Simulation summary

Crystal; Space group; Case; Method; V/N [Å³ per atom]
monoclinic C₅H₅I₃Zr; P2₁/m, No. 11; at 1.5 GPa; r²SCAN+D3(BJ)-ATM; 17.5